First-principles data

[PBEsol on HSE06 geometries] wurtzite GaN, Pt_{Ga} center, charge +2, spin 1/2, about Cs symmetry, nucleus: Ga with 4 N at 1.93 to 2.02 Å, 3.27 Å from the atom with the most spin, mean of 2 alike: nuclear quadrupole coupling constant (NQCC) of gallium-69 = 22.3 MHz, site spin magnetisation (Voronoi-cell integration) = 0.005 electrons